Calculated properties

compound & symmetry & case & functional & remark & relaxation energy (charge -1, from the geometry of charge 0) [eV] & Huang Rhys factor (charge -1, from the geometry of charge 0) \\
\hline
monoclinic HfO2 & P21/c & S on O's site, on the O site with 3 Hf neighbours at a mean 2.08 Å, net spin 0 μB at charge 0 and 1 μB at charge -1 & r²SCAN & one charge would lose its carrier to a band; from an extrapolated curve; such values missed their lab check & 0.41 & 11 \\